Calculated properties

formula; symmetry; functional; remark; energy of mixing from IrAsTe and IrAsSe in the P213 structure [meV/atom]
Ir2As2TeSe; P21; vdW-DF-cx; doubtful: it includes the strain energy of another functional's geometry; 28.01